half-Heusler ErNiBi by PBEsol -> magnetic moment per atom 0.9 μB per atom
CuPt-ordered GaP0.5As0.5, pressure: 1 GPa by r²SCAN -> cell parameter a 3.913 Å, c-axis lattice parameter 19.18 Å, ρ 4.806 g/cm³, mean nearest-neighbor separation 2.374 Å, smallest first-neighbour distance of arsenic 2.414 Å, largest As–ligand distance in the first coordination shell 2.441 Å
SO2 in Aea2, at 1.5 GPa by HSE06+D3 -> largest S–ligand distance in the first coordination shell 1.423 Å, (V − V_0)/V_0 -13.04 %
MgCrRh4Ga2 in P4/mmm by LDA -> DOS near E_F (about ±0.4 eV) 0.560 states/eV per atom, maximum spin magnetic moment on a single atom 2.383 μ_B